First-principles data

clean (0001) facet of α-phase Al2O3, ordered monolayer of the phosphonic acid C6H6F9O3P (R-PO(OH)2 → RPO3H* + H*, R = 1H,1H,2H,2H-perfluorohexyl, H* on a surface anion), grafting density 2.04 molecules/nm², 2 per simulation cell by r2SCAN+rVV10 on rev-vdW-DF2 geometries (remark: not checked against measurements; protons moved, so the layer isn't quite the equation's product; includes a rearrangement of the surface) -> energy change per molecule on reaction of the gas with the uncoated surface (negative if energy is released) -4.77 eV
pristine m-ZrO2(-111), ordered monolayer of the phosphonic acid C8H19O3P (R-PO(OH)2 → RPO3H* + H*, R = octyl, H* on a surface anion), grafting density 2.25 molecules/nm², 1 per simulation cell by r2SCAN+rVV10 on rev-vdW-DF2 geometries (remark: not checked against measurements; protons moved, so the layer isn't quite the equation's product) -> energy change per molecule on reaction of the gas with the uncoated surface (negative if energy is released) -4.24 eV
pristine m-HfO2(-111), ordered monolayer of the phosphonic acid C11H23O3P (R-PO(OH)2 → RPO3H* + H*, R = undec-10-enyl, H* on a surface anion), grafting density 4.58 molecules/nm², 2 per simulation cell by BEEF-vdW on rev-vdW-DF2 geometries (remark: not checked against measurements; a proton has passed between the heads, so the equation gives their average form) -> energy change per molecule on reaction of the gas with the uncoated surface (negative if energy is released) -2.51 eV
TiO2 (anatase, (101) surface, no adsorbates), ordered monolayer of the thiol C6H6S (R-SH → RS* + H*, R = phenyl, H* on a surface anion), grafting density 5.17 molecules/nm², 2 per simulation cell by optB88-vdW on rev-vdW-DF2 geometries (remark: not checked against measurements) -> energy change per molecule on reaction of the gas with the uncoated surface (negative if energy is released) -0.84 eV
bare Mo(110) surface, ordered monolayer of the alkyne C10H18 (R-C≡CH → RCC* + ½ H2, R = octyl), grafting density 3.58 molecules/nm², 1 per simulation cell by BEEF-vdW on rev-vdW-DF2 geometries (remark: not checked against measurements) -> energy change per molecule on reaction of the gas with the uncoated surface (negative if energy is released) -3.51 eV, work function of the unfunctionalized surface 4.79 eV
bare Cu2O(111), ordered monolayer of the alcohol C18H38O (R-OH → RO* + H*, R = octadecyl, H* on a surface anion), 4.84 molecules per nm², 3 per cell by rev-vdW-DF2 (remark: not checked against measurements; a non-stoichiometric surface may be more stable; not every molecule is bonded to the surface; protons moved, so the layer isn't quite the equation's product; includes a rearrangement of the surface) -> energy change per molecule on reaction of the gas with the uncoated surface (negative if energy is released) -2.48 eV, reaction energy per unit area relative to the uncoated surface and gas-phase molecules (negative = favorable) -12.0 eV/nm²
bare Au(111), ordered monolayer of the thiol C10H5F17S (R-SH → RS* + ½ H2, R = 1H,1H,2H,2H-perfluorodecyl), 2.29 molecules per nm², 1 per cell by r2SCAN+rVV10 on rev-vdW-DF2 geometries (remark: not checked against measurements; without the metal adatoms that real thiolates bind; without the herringbone reconstruction) -> energy change per molecule on reaction of the gas with the uncoated surface (negative if energy is released) -1.61 eV
bare TiN(100) surface, ordered monolayer of the amine C8H19N (R-NH2 → RNH2*, R = octyl), grafting density 3.2 molecules/nm², 2 per simulation cell by BEEF-vdW on rev-vdW-DF2 geometries (remark: not checked against measurements) -> energy change per molecule on reaction of the gas with the uncoated surface (negative if energy is released) -1.10 eV, work function of the unfunctionalized surface 3.15 eV
bare W(110) surface, ordered monolayer of the carboxylic acid C13H10O2 (R-COOH → RCOO* + ½ H2, R = biphenyl-4-yl), grafting density 3.54 molecules/nm², 1 per simulation cell by rev-vdW-DF2 (remark: not checked against measurements; a carboxylate has bent over, and binds through its carbon too) -> energy change per molecule on reaction of the gas with the uncoated surface (negative if energy is released) -2.76 eV, reaction energy per unit area relative to the uncoated surface and gas-phase molecules (negative = favorable) -9.8 eV/nm²
bare Ru(0001) surface, ordered monolayer of the alcohol C8H18O (R-OH → RO* + ½ H2, R = octyl), grafting density 3.97 molecules/nm², 1 per simulation cell by BEEF-vdW on rev-vdW-DF2 geometries (remark: not checked against measurements) -> energy change per molecule on reaction of the gas with the uncoated surface (negative if energy is released) -0.92 eV, work function of the unfunctionalized surface 5.23 eV
bare Ta(110) surface, ordered monolayer of the thiol C8H18S (R-SH → RS* + ½ H2, R = octyl), grafting density 4.35 molecules/nm², 1 per simulation cell by r2SCAN+rVV10 on rev-vdW-DF2 geometries (remark: not checked against measurements) -> energy change per molecule on reaction of the gas with the uncoated surface (negative if energy is released) -3.66 eV, work function of the unfunctionalized surface 5.01 eV
α-quartz SiO2(0001) with 9.7 geminal silanols per nm², ordered monolayer of the aminosilane C16H21NSi (O-H* + R-SiMe2(NMe2) → O-SiMe2R* + HNMe2, R = biphenyl-4-yl), 1.95 molecules per nm², 2 per cell by rev-vdW-DF2 (remark: not checked against measurements) -> energy change per molecule on reaction of the gas with the uncoated surface (negative if energy is released) -1.15 eV, reaction energy per unit area relative to the uncoated surface and gas-phase molecules (negative = favorable) -2.2 eV/nm²
bare Cu(111) surface, ordered monolayer of the alkyne C8H6 (R-C≡CH → RCC* + ½ H2, R = phenyl), grafting density 5.21 molecules/nm², 2 per simulation cell by r2SCAN+rVV10 on rev-vdW-DF2 geometries (remark: not checked against measurements) -> energy change per molecule on reaction of the gas with the uncoated surface (negative if energy is released) -1.25 eV, work function of the unfunctionalized surface 4.97 eV
pristine m-WO3(001), ordered monolayer of the phosphonic acid C10H6F17O3P (R-PO(OH)2 → RPO3H* + H*, R = 1H,1H,2H,2H-perfluorodecyl, H* on a surface anion), grafting density 3.69 molecules/nm², 2 per simulation cell by r2SCAN+rVV10 on rev-vdW-DF2 geometries (remark: not checked against measurements; protons moved, so the layer isn't quite the equation's product) -> energy change per molecule on reaction of the gas with the uncoated surface (negative if energy is released) -2.90 eV
bare rutile SnO2(110), ordered monolayer of the thiol C4H10S (R-SH → RS* + H*, R = butyl, H* on a surface anion), grafting density 4.66 molecules/nm², 2 per simulation cell by r2SCAN+rVV10 on rev-vdW-DF2 geometries (remark: not checked against measurements; sensitive to the slab's thickness; the slab's gap closes, so charge may pass between its sides) -> energy change per molecule on reaction of the gas with the uncoated surface (negative if energy is released) -1.74 eV
bare Ag(111) surface, ordered monolayer of the phosphonic acid C8H19O3P (R-PO(OH)2 → RPO3H* + ½ H2, R = octyl), grafting density 4.63 molecules/nm², 1 per simulation cell by BEEF-vdW on rev-vdW-DF2 geometries (remark: not checked against measurements) -> energy change per molecule on reaction of the gas with the uncoated surface (negative if energy is released) -1.07 eV, work function of the unfunctionalized surface 4.65 eV
(111) face of Si with one Si–H bond per top-layer atom, ordered monolayer of the alkene C20H40 (Si-H* + R-CH=CH2 → Si-CH2CH2R*, R = octadecyl), grafting density 3.13 molecules/nm², 2 per simulation cell by r2SCAN+rVV10 on rev-vdW-DF2 geometries (remark: not checked against measurements) -> energy change per molecule on reaction of the gas with the uncoated surface (negative if energy is released) -2.87 eV